Simulation summary

optB88-vdW//rev-vdW-DF2 run on CH2CHNCCH2* → CH2CNCCH2* + H* on Co/Si-terminated CoSi2(110) (remark: the same calculation in rev-vdW-DF2 missed its lab check) finished: E_TS relative to the gas-phase reactant = -2.03 eV
optB88-vdW//rev-vdW-DF2 run on reaction Ir(EtCp)(cod)* → Ir(EtCp)* + cod* on Ir(211) precovered with 7.7 NH per nm², 1.82 nm² cell, cod: 1,5-cyclooctadiene (remark: the same calculation in rev-vdW-DF2 missed its lab check on clean surfaces' barriers; the path may rise further; only an estimate, as no saddle converged) finished: E_TS relative to the gas-phase reactant = 0.91 eV
optB88-vdW//rev-vdW-DF2 run on dissociation of adsorbed HCOOH into adsorbed CHOH and O on I-precovered Mo(110) (5.3 I atoms per nm²), periodic surface cell of 1.12 square nanometres (remark: the same calculation in rev-vdW-DF2 missed its lab check on clean surfaces' barriers; any barrier to entering the layer is left out) finished: E_TS relative to the gas-phase reactant = -0.67 eV
RPBE//rev-vdW-DF2 run on reaction Ru(PhEt)(chd)* → Ru(chd)* + PhEt* on Ru(10-15) precovered with 5.9 NH per nm², 1.69 nm² cell, PhEt: ethylbenzene, chd: 1,3-cyclohexadiene (remark: the layer rearranges into a higher form than its reference, and a lower one may exist; the search may have missed a lower arrangement of the layer) finished: E_TS relative to the gas-phase reactant = 1.07 eV
rev-vdW-DF2 run on reaction Sc(acac)3* → Sc(CH3C(O)CHC(CH2)O)(acac)2* + H* on Al/Sc-terminated Al3Sc(111) precovered with 4.9 CH3 per nm², 2.03 nm² cell, acac: acetylacetonate (remark: this method missed its lab check on clean surfaces' barriers; any barrier to entering the layer is left out) finished: E_TS relative to the gas-phase reactant = -0.33 eV
RPBE//rev-vdW-DF2 run on SiCl4* dissociation to SiCl3* + Cl* on the Ni/Si termination of NiSi(111), Cp-precovered at 1.9 nm⁻², periodic surface cell of 1.54 square nanometres (remark: the saddle is mainly another motion than the bond's breaking) finished: E_TS relative to the gas-phase reactant = 1.06 eV
RPBE//rev-vdW-DF2 run on SiHCl3* dissociation into SiHCl2* and Cl* on Si-terminated TaSi2(10-12) with 15.7 preadsorbed F atoms per nm², periodic surface cell of 1.53 square nanometres (remark: the layer has a lower arrangement that the search missed; the surface itself rearranges; counts from the reactant's rearranged layer; the top may be too high, as its layer is in a higher form than the reactant's; the search may have missed a lower arrangement of the layer; may include a further rebuilding of the surface; further bonds break past the saddle) finished: E_TS relative to the gas-phase reactant = 3.69 eV
r2SCAN+rVV10//rev-vdW-DF2 run on AlI3* dissociation into AlI2* and I* on Al-terminated Al3Ta(110) with 8.6 preadsorbed Cl atoms per nm², periodic surface cell of 1.4 square nanometres (remark: the same calculation in rev-vdW-DF2 missed its lab check on clean surfaces' barriers; the layer has a lower arrangement that the search missed; the surface itself rearranges; counts from the reactant's rearranged layer; may include a further rebuilding of the surface) finished: E_TS relative to the gas-phase reactant = 0.49 eV
r2SCAN+rVV10//rev-vdW-DF2 run on reaction Rh(EtCp)(cod)* → Rh(cyclo[CCH2CH2CHCHCH2CH2CH])(EtCp)* + H* on Rh(211) precovered with 7.9 NH per nm², 1.78 nm² cell, cod: 1,5-cyclooctadiene (remark: the same calculation in rev-vdW-DF2 missed its lab check on clean surfaces' barriers; any barrier to entering the layer is left out; the slab's lower magnetic state isn't used) finished: E_TS relative to the gas-phase reactant = -0.66 eV
RPBE//rev-vdW-DF2 run on reaction Ni(CH2CHCH2)(Cp)* → Ni(CH2CHCH)(Cp)* + H* on Al/Ni-terminated NiAl(110) precovered with 4.3 C2H5 per nm², periodic surface cell of 0.94 square nanometres (remark: the layer rearranges into a higher form than its reference, and a lower one may exist) finished: E_TS relative to the gas-phase reactant = 3.13 eV, transition-state energy relative to that on the clean surface, both referenced to the gas phase = 1.57 eV
RPBE//rev-vdW-DF2 run on reaction Pt(CH3)3(Cp)* → Pt(CH2)(CH3)2(Cp)* + H* on Si-terminated PtSi(011) (axes b < a < c) precovered with 5.7 Cl per nm², periodic surface cell of 1.58 square nanometres (remark: the surface itself rearranges; the layer rearranges into a higher form than its reference, and a lower one may exist) finished: E_TS relative to the gas-phase reactant = 4.17 eV
RPBE//rev-vdW-DF2 run on reaction Ru(C6H6)(chd)* → Ru(cyclo[CH2CHCHCHCHCH])(C6H6)* + H* on Al-terminated RuAl(100) precovered with 22.3 Ru per nm², 1.61 nm² cell, chd: 1,3-cyclohexadiene (remark: the barrier may be far too high, as the path may not begin at the reactant's lowest pose; the saddle has no imaginary mode on a rigid slab; the program warned about an electronic state; the search may have missed a lower arrangement of the layer; DFT didn't follow the whole path) finished: E_TS relative to the gas-phase reactant = -2.48 eV
rev-vdW-DF2 run on HCl* → Cl* + H* on Si-terminated tetragonal WSi2(112) with 12.1 preadsorbed F atoms per nm², periodic surface cell of 1.24 square nanometres (remark: this method missed its lab check on clean surfaces' barriers; the layer has a lower arrangement that the search missed; the surface itself rearranges; the layer rearranges into a higher form than its reference, and a lower one may exist; the search may have missed a lower arrangement of the layer; may include a further rebuilding of the surface; the saddle is mainly another motion than the bond's breaking) finished: E_TS relative to the gas-phase reactant = 0.64 eV, transition-state energy relative to that on the clean surface, both referenced to the gas phase = 0.70 eV
RPBE//rev-vdW-DF2 run on surface reaction TiF4* → TiF3* + F* over Al-terminated Al3Ti(110) with a preadsorbed F density of 15.0 per nm², periodic surface cell of 1.4 square nanometres (remark: the layer has a lower arrangement that the search missed; the surface itself rearranges; the layer rearranges into a higher form than its reference, and a lower one may exist; may include a further rebuilding of the surface; a lower path, on which other bonds change too, may exist; only an estimate, as no saddle converged) finished: E_TS relative to the gas-phase reactant = 3.52 eV
rev-vdW-DF2 run on reaction AlH3(N(CH3)3)* → AlH3* + N(CH3)3* on Al/Cu-terminated θ-CuAl2(101) (remark: this method missed its lab check; the barrier may be far too high, as the path may not begin at the reactant's lowest pose; it probably has a faster way to split) finished: E_TS relative to the gas-phase reactant = -0.53 eV
RPBE//rev-vdW-DF2 run on SiH3N(CH3)2* → SiH2N(CH3)2* + H* over RuSi(110) in the CsCl structure type, Ru/Si-terminated, carrying 2.1 TMM/nm², 0.97 nm² cell, tmm: trimethylenemethane finished: E_TS relative to the gas-phase reactant = -0.26 eV, transition-state energy relative to that on the clean surface, both referenced to the gas phase = 0.47 eV
r2SCAN+rVV10//rev-vdW-DF2 run on the reaction Al(CH3)2Cl* → Al(CH3)Cl* + CH3* on Al/Ir-terminated IrAl(110) precovered with 9.8 F per nm², 1.02 nm² cell (remark: the same calculation in rev-vdW-DF2 missed its lab check on clean surfaces' barriers; the layer has a lower arrangement that the search missed; the barrier may be too high, as the path starts above the reactants' lowest state; the saddle has no imaginary mode on a rigid slab; the surface itself rearranges; the layer rearranges into a higher form than its reference, and a lower one may exist; the search may have missed a lower arrangement of the layer; may include a further rebuilding of the surface; an earlier saddle may be higher; further bonds break past the saddle) finished: E_TS relative to the gas-phase reactant = -2.52 eV
optB88-vdW//rev-vdW-DF2 run on reaction SiH3N(CH3)2* → N(CH3)2* + SiH3* on Co/Si-terminated CoSi(100) precovered with 2.6 acac per nm², 1.56 nm² cell, acac: acetylacetonate (remark: the same calculation in rev-vdW-DF2 missed its lab check on clean surfaces' barriers; only an estimate, as no saddle converged) finished: E_TS relative to the gas-phase reactant = 0.94 eV
RPBE//rev-vdW-DF2 run on Si2Cl6* dissociation into SiCl2SiCl3* and Cl* on Si-terminated NiSi2(111) with 15.6 preadsorbed Ni atoms per nm², periodic surface cell of 1.15 square nanometres (remark: the saddle is mainly another motion than the bond's breaking) finished: E_TS relative to the gas-phase reactant = 0.90 eV
optB88-vdW//rev-vdW-DF2 run on reaction CO* → C* + O* on Si-terminated NbSi2(10-12) precovered with 11.7 O per nm², periodic surface cell of 1.53 square nanometres (remark: the same calculation in rev-vdW-DF2 missed its lab check on clean surfaces' barriers; the layer has a lower arrangement that the search missed; the surface itself rearranges; may include a further rebuilding of the surface; any barrier to entering the layer is left out) finished: E_TS relative to the gas-phase reactant = -0.95 eV